r2SCAN+rVV10 on rescaled rev-vdW-DF2 geometries run on outward diffusion of H at the Ru(10-11) surface, the most weakly bound atom of an adsorbed layer of 10.6 H atoms/nm² (7 per cell), with the others left on the surface, from its most stable site up to 2.15 Å deep to that on the surface (remark: not checked against measurements; the saddle leads to a state with another adatom moved) finished: ZPE-uncorrected overall barrier = 0.24 eV
rev-vdW-DF2 run on outward diffusion of N at the Si-terminated C49-TiSi2(021) surface, axes a < c < b, the most weakly bound atom of an adsorbed layer of 4.9 N atoms/nm² (4 per cell), with the others left on the surface, from its most stable site 2.37 to 4.73 Å deep to that up to 2.37 Å deep (remark: not checked against measurements; the real surface would probably be partly covered by its own adatoms; a lower minimum on the inner side makes the barrier from there higher) finished: ZPE-uncorrected overall barrier = 1.46 eV, ΔE_ZPE (transition state minus initial state) = -0.04 eV, attempt frequency ν0 (T = 300 °C) = 9.3e+12 s⁻¹
BEEF-vdW on rescaled rev-vdW-DF2 geometries run on H migration toward the Si/Ti-terminated (0001) face of Ti5Si3 from just beneath it, 10.4 H/nm² adlayer (5/cell), weakest-bound atom, 2.15–4.3 Å deep → subsurface ≤ 2.15 Å deep, most stable site of each range, rest on the surface (remark: not checked against measurements) finished: ZPE-uncorrected overall barrier = 0.35 eV
RPBE//r2SCAN+rVV10 run on OCH3-terminated α-cristobalite SiO2(101) at 4.9 OCH3 nm⁻², etch step (*O)3Si(OCH3) + HF(g) + NH3(g) → (*O)2SiF(OCH3) + *OH + NH3(g) (HF breaking the Si-O back bond, with NH3 as the proton's relay), simulation cell of 1.63 nm² (remark: r2SCAN+rVV10 missed its lab check on barriers; a better way to the gas may need less) finished: overall energy barrier (largest increase from any state to a subsequent one, including desorption) = 1.55 eV
HSE06-D3(BJ)//r2SCAN+rVV10 run on (0001)-oriented beta-Si3N4 with surface concentrations of 6.0 NH2/nm2 and 6.0 NH/nm2, reaction N-H* + Zr(OMe)4 → N-Zr(OMe)3* + MeOH (first ligand exchange), in-plane supercell area of 1.50 nm² (remark: r2SCAN+rVV10 missed its lab check on barriers; the path ends above the lowest product, and the step's own rise may be far lower) finished: overall energy barrier including desorption (largest rise from any state to a subsequent one) = 1.29 eV
r2SCAN+rVV10 run on SnF4(001), ligand transfer F* + BCl3 → Cl* + BFCl2, which hands Cl to a top Sn atom (originally bonded to 6 F; already with 1 Cl in place of as many F), 1.65 nm² cell (remark: this method missed its lab check on barriers; the product has a lower form) finished: overall barrier including desorption (largest rise from any state to a later one) = 1.36 eV
RPBE//r2SCAN+rVV10 run on monoclinic HfO2(-111) hydroxylated to 2.3 terminal OH/nm² and 2.3 bridging OH/nm², with 2.3 H2O/nm², reaction O-H* + WF6 → O-WF5* + HF (first ligand exchange), in-plane supercell area of 1.31 nm² (remark: r2SCAN+rVV10 missed its lab check on barriers; a higher saddle may lie on the way; other bonds change too) finished: overall energy barrier including desorption (largest rise from any state to a subsequent one) = 0.82 eV
r2SCAN+rVV10 run on InF3(01-12), ligand transfer F* + TiCl4 → Cl* + TiFCl3, which hands Cl to a top In atom (originally bonded to 6 F; already with 2 Cl in place of as many F), 1.17 nm² cell (remark: this method missed its lab check on barriers; a higher saddle may lie on the way; a lower path may exist; no saddle was found; the ligand ends on another atom) finished: overall barrier including desorption (largest rise from any state to a later one) = 1.74 eV
r2SCAN+rVV10 on rescaled rev-vdW-DF2 geometries run on inward diffusion of N at the Si-terminated ZrSi2(021) surface, axes c < a < b, the most weakly bound atom of an adsorbed layer of 9.8 N atoms/nm² (6 per cell), with the others left on the surface, from its most stable site up to 2.58 Å deep to that 2.58 to 5.16 Å deep (remark: not checked against measurements; the layer reconstructs the surface, and other reconstructions may be lower; metastable, as a structure with one of the layer's atoms under the surface lies lower) finished: ZPE-uncorrected overall barrier = 2.48 eV
rev-vdW-DF2 run on out-diffusion of H at the ferromagnetically ordered Ni(111) surface, least strongly bound atom of the H adlayer (14.7 nm⁻², 7 per cell), from its lowest-energy site within 2.15 Å below the surface to its lowest-energy adsorption site, other adatoms remaining on the surface (remark: not checked against measurements; the saddle leads to a state with another adatom moved) finished: ZPE-uncorrected overall barrier = 0.20 eV, ΔE_ZPE (transition state minus initial state) = 0.06 eV, attempt frequency ν0 (T = 300 °C) = 8.2e+12 s⁻¹
BEEF-vdW on rescaled rev-vdW-DF2 geometries run on N migration toward the Al/Ni-terminated (110) face of NiAl from just beneath it, 10.0 N/nm² adlayer (7/cell), weakest-bound atom, 2.15–4.3 Å deep → subsurface ≤ 2.15 Å deep, most stable site of each range, rest on the surface (remark: not checked against measurements; the layer reconstructs the surface, and other reconstructions may be lower) finished: ZPE-uncorrected overall barrier = 0.09 eV
RPBE//r2SCAN+rVV10 run on (10-10) surface of fluorinated wurtzite-type ZnO, 11.9 F atoms/nm², ligand transfer F* + In(CH3)3 → CH3* + InF(CH3)2, which hands CH3 to a top Zn atom (originally bonded to 4 F and 1 O), surface area of 1.34 nm² per cell (remark: r2SCAN+rVV10 missed its lab check on barriers; a higher saddle may lie on the way; a more strongly bound state lies off this path; the barrier may be largely the molecule's release from another site; the surface is metastable, as it has a lower form) finished: overall barrier including desorption (largest rise from any state to a later one) = 0.71 eV
BEEF-vdW on rescaled rev-vdW-DF2 geometries run on migration of the H atom deeper into Mo at its (111) surface, weakest-bound H_ads of 5 per cell (9.7 atoms nm⁻²), starting in the first 2.15 Å below the surface and ending 2.15–4.3 Å below it, both at minimum-energy sites, coadsorbates staying on the surface (remark: not checked against measurements) finished: ZPE-uncorrected overall barrier = 0.17 eV
BEEF-vdW on rescaled rev-vdW-DF2 geometries run on outward transport of fluorine atoms at the NiSi2 (111) facet terminated by silicon, least strongly bound atom of the F adlayer (5.9 nm⁻², 3 per cell), from its lowest-energy site within 2.58 Å below the surface to its lowest-energy adsorption site, other adatoms remaining on the surface (remark: not checked against measurements; a whole plane shifted sideways, so it may depend on the slab's size; the saddle leads to a state with another adatom moved) finished: ZPE-uncorrected overall barrier = 0.79 eV
rev-vdW-DF2 run on S penetration into RhAl(110) (Al/Rh termination), areal density 1.3 S nm⁻², inward hop from the lowest-energy on-surface site to the lowest-energy site between 2.15 and 4.3 Å deep (remark: not checked against measurements; the saddle leads to a state with a displaced host atom) finished: ZPE-uncorrected overall barrier = 6.21 eV, ΔE_ZPE (transition state minus initial state) = 0 eV, attempt frequency ν0 (T = 300 °C) = 3e+12 s⁻¹
ωB97M-V//r2SCAN+rVV10 run on fluorine-passivated β-Ga2O3(010) with 11.6 fluorine atoms per nm², ligand transfer F* + AlCl(CH3)2 → Cl* + AlF(CH3)2, which hands Cl to a top Ga atom (originally bonded to 3 F and 2 O), surface area of 1.37 nm² per cell (remark: r2SCAN+rVV10 missed its lab check on barriers; a higher saddle may lie on the way; a lower path may exist; a more strongly bound state lies off this path; the ligand ends on another atom; the surface is metastable, as it has a lower form) finished: overall barrier including desorption (largest rise from any state to a later one) = 1.73 eV